MEAM (force field) run on FeAl(110) [Pm-3m], 10.2 Å film finished: E_surf = 1.67 J m⁻²
DFT (PBE) run on Sb2FeGaO6 [R3], Sn substitutional on Sb (SnSb) (site 2 of 2), 1 in 6 finished: total spin moment m_s of the cell = 14 Bohr magnetons, maximum local spin moment = 3.902 Bohr magnetons
PBE0@PBE run on In5GaSe6, sheet finished: calculated band gap = 3.08 eV
Stillinger-Weber (force field) run on Cd2SSe [P3m1] finished: Hill shear modulus = 35.97 GPa, VRH-averaged elastic modulus E = 89.22 GPa, C11 = 107.1 GPa, C12 = 34.42 GPa, C13 = 30.06 GPa, C33 = 111.5 GPa
PET-OMAD-S+D3(BJ) (machine-learned potential) run on chalcopyrite ZnSiAs2 [I-42d] finished: C44 = 58.81 GPa, Poisson's ratio (Voigt–Reuss–Hill average) = 0.264, polycrystalline longitudinal elastic wave velocity v_l = 5.307 km/s, isotropic aggregate V_S = 3.006 km/s, Debye temperature from elastic constants = 362.3 K [expt.: Debye temperature = 347 K (chalcopyrite, calorimetric, 0 K value, low-temperature specific heat)]
PET-OMat-S (machine-learned potential) run on NiAs-type CrSb(10-10) [P63/mmc], 6.8 Å film finished: E_surf = 0.90 J m⁻²
DFT (PBEsol) run on GeSiO4(100) [Pmn21], 7.0 Å film finished: calculated direct band gap = 1.128 eV
DFT (PBEsol) run on In3Al3Sb2P2As2 [Cm] finished: atomic volume = 26.2 A^3/atom